DFT results

hydroxylated monoclinic ZrO2(-111), with 4.5 bridging OH per nm², surface Zr atom (bonded to 6 O; 1.8 Å below the adsorbate-free surface's top heavy atom) beside reacted HfCp(NMe2)3 (turned into C11H24HfN3 (with H from the slab, on O)), coverage 0.75 per nm² by r2SCAN+rVV10 (remark: other products may be lower) => shortest Zr–O bond 2.09 Å, maximum Zr–O bond length 2.14 Å